With MACE-MPA-0 (machine-learned potential), we obtain for 2H-barium nickel trioxide [P6_3/mmc, #194] (+0.75% (10-10) biaxial strain) a strain energy of 1.058 meV atom⁻¹ and a mean biaxial stress (tension positive) of 1.650 GPa. Calculations on Si3CGe2 [I-4m2, #119] (-3.6% strain applied along the [110] axis) with DFT-HSE06 yield a strain energy of 10.40 meV atom⁻¹ and a uniaxial stress (+ tensile, − compressive) of -5.277 GPa. Calculations on Zn2GaPN4 [I-4] (+3% biaxial strain in the (001) plane, other dimensions held) with PBEsol+U yield a strain energy of 22.28 meV atom⁻¹ and a mean biaxial stress (tension positive) of 11.26 GPa. Calculations on ordered Sn0.5Ge0.5O2 [I-4m2, #119] ((001) in-plane biaxial strain of -2.4%, no out-of-plane cell relaxation) with DFT-r2SCAN yield a strain energy of 20.84 meV atom⁻¹ and a mean biaxial stress (tension positive) of -11.73 GPa.